DFT results

Q: What does r2SCAN give for LaAu4Zn2 (I4/mmm) (remark: metallic, and in good metals electrons carry most of the heat)?
A: The bulk modulus divided by modulus of rigidity is 4.26, the P-wave velocity V_P is 3.34 km/s, the shear-wave speed c_s is 1.41 km/s, the average sound velocity is 1.60 km/s, the Debye temperature is 178 K and the minimum lattice thermal conductivity is 0.48 W/m·K.

Task: estimate the r2SCAN+rVV10 result for La4As2SeS (Imma) (remark: metallic, and in good metals electrons carry most of the heat).
Answer: bulk modulus divided by modulus of rigidity 1.75, P-wave velocity V_P 4.71 km/s, shear-wave speed c_s 2.68 km/s, average sound velocity 2.98 km/s, Debye temperature 292 K and minimum lattice thermal conductivity 0.61 W/m·K

Task: estimate the r2SCAN+U result for GaCrF6 (R-3).
Answer: bulk modulus divided by modulus of rigidity 0.89, P-wave velocity V_P 5.04 km/s, shear-wave speed c_s 3.38 km/s, average sound velocity 3.69 km/s, Debye temperature 486 K and minimum lattice thermal conductivity 1.3 W/m·K

Task: estimate the r2SCAN result for Rh₄ZrCa (F4̄3m) (remark: metallic, and in good metals electrons carry most of the heat).
Answer: bulk modulus divided by modulus of rigidity 2.37, P-wave velocity V_P 5.57 km/s, shear-wave speed c_s 2.90 km/s, average sound velocity 3.24 km/s, Debye temperature 377 K and minimum lattice thermal conductivity 0.96 W/m·K

Task: estimate the r2SCAN result for Cu₂AgF₆ (P2₁/c).
Answer: bulk modulus divided by modulus of rigidity 3.11, P-wave velocity V_P 4.35 km/s, shear-wave speed c_s 2.06 km/s, average sound velocity 2.32 km/s, Debye temperature 297 K and minimum lattice thermal conductivity 0.87 W/m·K

Q: What does r2SCAN give for Sr₂BaF₆ (I4/mmm)?
A: The bulk modulus divided by modulus of rigidity is 2.20, the P-wave velocity V_P is 4.94 km/s, the shear-wave speed c_s is 2.63 km/s, the average sound velocity is 2.94 km/s, the Debye temperature is 338 K and the minimum lattice thermal conductivity is 0.85 W/m·K.

Q: What does r2SCAN give for Ba3SrAg4 (Pmm2) (remark: metallic, and in good metals electrons carry most of the heat)?
A: The bulk modulus divided by modulus of rigidity is 2.07, the P-wave velocity V_P is 2.68 km/s, the shear-wave speed c_s is 1.45 km/s, the average sound velocity is 1.62 km/s, the Debye temperature is 147 K and the minimum lattice thermal conductivity is 0.29 W/m·K.

Task: estimate the r2SCAN result for In₂Rh₄SrGe₄ (I4̄2m) (remark: metallic, and in good metals electrons carry most of the heat).
Answer: bulk modulus divided by modulus of rigidity 1.86, P-wave velocity V_P 5.15 km/s, shear-wave speed c_s 2.88 km/s, average sound velocity 3.20 km/s, Debye temperature 357 K and minimum lattice thermal conductivity 0.85 W/m·K

Task: estimate the r2SCAN+U result for VAlInF₆ (P312).
Answer: bulk modulus divided by modulus of rigidity 3.11, P-wave velocity V_P 4.13 km/s, shear-wave speed c_s 1.96 km/s, average sound velocity 2.20 km/s, Debye temperature 262 K and minimum lattice thermal conductivity 0.71 W/m·K

Q: What does r2SCAN+rVV10 give for BiIn2AlS6 (C2/c)?
A: The bulk modulus divided by modulus of rigidity is 2.93, the P-wave velocity V_P is 3.48 km/s, the shear-wave speed c_s is 1.68 km/s, the average sound velocity is 1.89 km/s, the Debye temperature is 193 K and the minimum lattice thermal conductivity is 0.45 W/m·K.

Q: What does r2SCAN give for Zn₁₁RuLa (C2/m) (remark: metallic, and in good metals electrons carry most of the heat)?
A: The bulk modulus divided by modulus of rigidity is 2.06, the P-wave velocity V_P is 4.51 km/s, the shear-wave speed c_s is 2.45 km/s, the average sound velocity is 2.73 km/s, the Debye temperature is 324 K and the minimum lattice thermal conductivity is 0.83 W/m·K.

Q: What does r2SCAN+U give for Ti₅Cr₂O₁₃ (P1̄)?
A: The bulk modulus divided by modulus of rigidity is 1.85, the P-wave velocity V_P is 8.96 km/s, the shear-wave speed c_s is 5.03 km/s, the average sound velocity is 5.59 km/s, the Debye temperature is 764 K and the minimum lattice thermal conductivity is 2.2 W/m·K.

Q: What does r2SCAN+rVV10 give for As₂Te₂S (P1̄)?
A: The bulk modulus divided by modulus of rigidity is 2.00, the P-wave velocity V_P is 2.51 km/s, the shear-wave speed c_s is 1.37 km/s, the average sound velocity is 1.53 km/s, the Debye temperature is 147 K and the minimum lattice thermal conductivity is 0.31 W/m·K.

Task: estimate the r2SCAN result for FeMnV₆ (I4/mmm) (remark: metallic, and in good metals electrons carry most of the heat).
Answer: bulk modulus divided by modulus of rigidity 1.59, P-wave velocity V_P 5.79 km/s, shear-wave speed c_s 3.38 km/s, average sound velocity 3.75 km/s, Debye temperature 477 K and minimum lattice thermal conductivity 1.3 W/m·K

Q: What does r2SCAN give for Ni₂MnCr (I4/mmm) (remark: metallic, and in good metals electrons carry most of the heat)?
A: The bulk modulus divided by modulus of rigidity is 1.56, the P-wave velocity V_P is 6.09 km/s, the shear-wave speed c_s is 3.58 km/s, the average sound velocity is 3.97 km/s, the Debye temperature is 520 K and the minimum lattice thermal conductivity is 1.4 W/m·K.

Task: estimate the r2SCAN result for CuSm₃SiS₇ (P6₃).
Answer: bulk modulus divided by modulus of rigidity 1.89, P-wave velocity V_P 4.99 km/s, shear-wave speed c_s 2.78 km/s, average sound velocity 3.10 km/s, Debye temperature 335 K and minimum lattice thermal conductivity 0.77 W/m·K